Calculated properties

Task: estimate the rev-vdW-DF2 result for an isolated Mg adatom on the clean (010) surface of NiSi (space group Pnma, shortest axis b) (remark: the same calculation in r2SCAN+rVV10 missed its lab check on barriers; probably depends on the cell's size; the thin slab distorts; the surface is metastable, as it has a lower form).
Answer: Ed (hopping, easiest direction) 0.513 eV and hopping diffusion barrier E_hop along the next-easiest direction after the easiest 0.881 eV

Q: What does r2SCAN meta-GGA give for the vacancy-hydrogen pair (V_C–H_i) in 4H-SiC (on the quasi-cubic site of C, net spin 1 μB at charge +2 and 0 μB at charge +1, in a metastable form at charge +2) (remark: one charge is never the lowest (negative U); such values missed their lab check)?
A: The 0 K emission peak width (FWHM) for capture of a CBM electron by the +2 charge state is 0.43 eV.

Q: What does r2SCAN+rVV10 give for an F atom (bonded to Si, and to Hf of the surface) of intact adsorbed SiF4 on monoclinic HfO2(001) hydroxylated to 7.6 bridged OH groups/nm² (coverage 0.95 per nm²)?
A: The bond distance R(F–Si) is 1.82 angstrom, the F–Hf bond length to the surface is 2.16 angstrom and the vertical offset Δz from the highest non-H atom of the pre-adsorption surface is 0.9 angstrom.

Q: What does rev-vdW-DF2 give for a single P adatom on monolayer WS2 (remark: not checked against measurements)?
A: The energy change on adsorbing an isolated atom on the surface (negative if bound) is -0.724 eV.

Task: estimate the DD-PBE0 on HSE06 geometries result for the scandium-nitrogen pair (Sc_Ga–N_i) in GaN (charge +1, spin 1, about Cs symmetry, nucleus: N with 4 Ga at 1.90 to 1.96 Å, 2.82 Å from the atom with the most spin, mean of 2 alike) (remark: the sign means little, as η is near 1).
Answer: quadrupolar coupling constant CQ for nitrogen-14 -0.59 MHz

Task: estimate the r2SCAN meta-GGA result for a regular Si-Si bond with added 2 F near the interface of SiO2 on Si0.5Ge0.5(001) strained to Si (1.6 Å into the Si0.5Ge0.5 from interface 1) (remark: one site in one model; its depth differs with its charge; not checked against measurements).
Answer: binding energy (positive if bound) relative to 2 separate atoms of interstitial F 8.4 Å into the Si0.5Ge0.5 (Fermi level at the VBM of Si0.5Ge0.5) 4.04 eV, binding energy (positive if bound) relative to 2 separate atoms of interstitial F 8.4 Å into the Si0.5Ge0.5 (Fermi level at mid-gap of Si0.5Ge0.5) 4.17 eV and binding energy (positive if bound) relative to 2 separate atoms of interstitial F 8.4 Å into the Si0.5Ge0.5 (Fermi level at the CBM of Si0.5Ge0.5) 3.75 eV

Q: What does r2SCAN meta-GGA give for N on O's site next to Si on Zr's site in monoclinic ZrO2 [P21/c] (charge -1, at a 4-fold site of O, C1 symmetry, local vibrational mode: the 2nd highest of 3) (remark: may lie within the host's longitudinal optical band)?
A: The mode kinetic energy fraction on O at 1.67 Å from the defect's Si is 0.55, the fraction of the mode's kinetic energy localized on the defect's N atom is 0.18, the fraction of the mode's kinetic energy localized on the defect's Si atom is 0.13, the mode kinetic energy fraction on O at 1.65 Å from the defect's Si is 0.07 and the mode kinetic energy fraction on O at 1.69 Å from the defect's Si is 0.03.

Q: What does r2SCAN on HSE06 geometries give for the beryllium-chlorine pair (Be_Ga–Cl_O) in monoclinic Ga2O3 (charge +1, spin 1/2, on the Ga site with 4 O at a mean 1.84 Å and the O site with 3 Ga at a mean 1.91 Å, about C1 symmetry, nucleus: Cl with 1 Be at 2.15 Å and 2 Ga at 2.36 to 2.40 Å, part of the defect, 2.89 Å from the atom with the most spin) (remark: the isotropic part lacks core polarization; in a test radical the isotropic part was over 25% off the all-electron value)?
A: The isotropic hyperfine parameter A_iso of chlorine-35 is 4.10 MHz and the ³⁵Cl dipolar hyperfine constant T (A∥ = a_iso + 2T) is 5.64 MHz.

Q: What does HSE06 band edges on the r2SCAN+rVV10 line-up give for a shorted MIM capacitor with a wurtzite Al0.67Sc0.33N(0001) dielectric and Mo(110) electrodes (8 cation planes thick, ordered alloy with zigzag chains of the rarer cation, bcc Mo strained to fit the film, single domain, with Ga in place of all the outermost cations at its top interface, polarized toward the top interface) (remark: this method missed its lab check)?
A: The electron barrier Φe at the interface with negative bound polarization charge is 1.28 eV, the conduction-band offset from the electrode Fermi level (P toward the interface) is 2.39 eV, the hole barrier Φh at the interface with negative bound polarization charge is 2.97 eV and the hole barrier height for polarization directed toward the interface is 1.86 eV.

Task: estimate the r2SCAN on HSE06 geometries result for the boron-yttrium pair (B_Al–Y_Al) in AlN (charge +1, spin 1/2, about Cs symmetry, nucleus: Al with 4 N at 1.87 to 1.89 Å, 4.61 Å from the atom with the most spin, mean of 2 alike).
Answer: ²⁷Al CQ -1.46 MHz and Voronoi spin population of the atom 0.004 electrons

Q: What does r2SCAN-D4/SMD//B3LYP-D4 give for the aqueous-phase attack of the HF2⁻ ion that cleaves the Si–N bond of SiF3-NHSiH3 (a cluster representing silicon nitride) (2 further explicit waters, etchant at 1 mol/L, an alternative to the lowest path found, associative path) (remark: this method missed its lab check; ωB97M-V's Si-N barriers are far below those from measured etch rates)?
A: The overall free-energy barrier ΔG‡ (25 °C, largest climb from the reactants or any earlier minimum) is 31.3 kJ mol⁻¹.

Task: estimate the HSE06 hybrid DFT result for manganese substituting for barium (Mn_Ba) in rhombohedral BaTiO3 (remark: this method missed its lab check).
Answer: highest stable charge state 5 e and lowest stable defect charge state -1 e

Task: estimate the binary-encounter-Bethe (BEB) theory on G0W0 levels//ωB97X-D3(BJ) result for gaseous SiI(NMe2)3 (name: tris(dimethylamino)iodosilane) (remark: not checked against measurements).
Answer: total electron ionization cross section at 70 eV 34.6 Å², total electron ionization cross section at 100 eV 33.1 Å², total electron ionization cross section at 200 eV 25.7 Å², total electron ionization cross section at 500 eV 14.8 Å² and total electron ionization cross section at 1000 eV 8.90 Å²

Task: estimate the rev-vdW-DF2 result for Al(hfac)I adsorbed on Al/Cu-terminated θ-CuAl2(101) (hfac: hexafluoroacetylacetonate).
Answer: Bader charge on the adsorbate (net) -1.19 e, work function shift on adsorption at 1 adsorbate per 1.88 nm² 0.40 eV and harmonic ν_max of the adsorbate 3102 cm⁻¹

Q: What does r2SCAN+rVV10 give for polar orthorhombic (Pca21) ZrO2 with Mg on 6.25% of the cation sites and Mo on 6.25% of the cation sites (stress-free, one quasi-random Zr28Mg2Mo2O64 cell, lowest unconstrained path found for polarization reversal in 32 formula units) (remark: the saddle is unconfirmed)?
A: The V/N_cation at the transition state is 34.15 Å^3 and the calculated band-gap energy (at the transition state) is 2.4 eV.

Task: estimate the r2SCAN on r2SCAN+rVV10 geometries result for a C atom (bonded to 3 H and C; one of 6 alike) of intact adsorbed W(NtBu)2(NMe2)2 on adsorbate-free Ir(111) (coverage 0.63 per nm²) (remark: a charge-transfer final state, so the main line may lie higher).
Answer: net Bader charge of the core-ionized carbon atom, core-hole charge included -1.08 e and adsorbate Bader electron gain in the core-hole state (overstates charge transfer) 0.57